Simulation summary

PBEsol+DMFT gives Ge substituting for Si in Co7Si (Fm-3m) (1 in 4) a highest long-lived on-site d-electron moment in the paramagnetic (PM) phase of 0.605 μB and a largest instantaneous d-shell moment m_inst of 1.574 μB.
rSCAN gives Mg2Cd2AsSe2I (#1) (remark: doubtful: it includes the strain energy of another functional's geometry) a ΔH_mix relative to Cd4AsSe2I (I-4) and Mg4AsSe2I (I-4) of -7.062 meV per atom.
OFR2 predicts that VRu4Si3 (#123) has an electronic density of states near the Fermi level (within about 0.4 eV) of 0.443 states/eV per atom, a spin polarisation near the Fermi level of 63.90 % and a maximum spin magnetic moment on a single atom of 0.980 μB.
DFT (PBEsol) predicts that a neutral vanadium monovacancy (site 1 of 4) in V15Rh (#221) (32-atom supercell, Rh-rich conditions) has a formation energy of 2.80 eV.
DFT (PBEsol) predicts that Ti4Rh4As3P (P-43m) has a CBM effective mass of 0.59 m0.
SevenNet-0 (machine-learned potential) predicts that a neutral Ni vacancy in MgScNi4 (F-43m) (24-atom cell, from the pure elements) has a formation energy of 1.40 eV.
SCAN+rVV10 predicts that gold (Au) (#225) has an electronic density of states near the Fermi level (within about 0.4 eV) of 0.274 states/eV per atom.
SevenNet-0 (machine-learned potential) predicts that Ta5Mo4Ni (#123) has an incompressibility of 228 GPa.